First-principles data

Ba2MoO5 (space group I4mm) was studied in G0W0+BSE, where its binding energy of the lowest zero-momentum exciton equals 1.931 eV, its optical gap (lowest bright exciton) equals 3.601 eV and its refractive index at 589 nm including excitonic effects equals 1.889. Within HSE06, corundum-type indium oxide (space group R-3c) (+2.25% shear, axes [0001] and [1-100]) is found to have a mean nearest-neighbour distance of 2.123 angstrom, a shortest center-to-vertex distance in the O coordination polyhedron of 2.119 angstrom and a maximum distance from O to its first-shell neighbors of 2.280 angstrom. Within PBEsol+D3(BJ), α-CF4 (space group C2/c) (at 1 GPa) (remark: doubtful) is found to have a hole conductivity effective mass (directional harmonic mean) of 7.569 m_0. AsGa4In3P6 (space group R3m) (+2% (0001) biaxial strain) was studied in HSE06, where its calculated E_gap equals 1.28 eV. Bi2FeO6 (space group Pnnm) was studied in r²SCAN, where its reflectance R at λ = 589 nm equals 23.28 %, its refractive index at 589 nm equals 2.328, its absorption index k at 589 nm equals 1.031, its refractive index at 193 nm equals 1.803 and its absorption index k at 193 nm equals 1.197. Al5Ga3N8 (space group C222) (-1.5% uniaxial strain along [100]) was studied in DD-r2SCANH, where its calculated E_gap equals 4.24 eV. S2Sc2Te (space group Immm) (+3% (001) biaxial strain) was studied in TASK, where its calculated lowest direct bandgap equals 2.084 eV. Within HSE06, In3Ga4P4As3 (space group R3m) (-4.5% biaxial strain in the (0001) plane) is found to have a V/N of 22.2 Å3/atom. Within LDA, CoAu3 (space group I4/mmm) (remark: not the ground state) is found to have a K0 of 197 GPa. AuHfPd (space group I4mm) (cell parameters taken from HfPdCu) was studied in PBEsol, where its C13 equals 209.7 GPa, its C33 equals 504.6 GPa, its C44 equals 107.5 GPa and its VRH Poisson's ratio equals 0.367. Within r2SCAN-L, SnPt2SeS2 (space group C2/m) is found to have a density of states within about 0.4 eV of the Fermi energy of 0.203 states/eV per atom. Within PET-OMat-S (machine-learned potential), GdNiP2 (space group P4/nmm) is found to have a formation energy per atom of -0.97 eV/atom.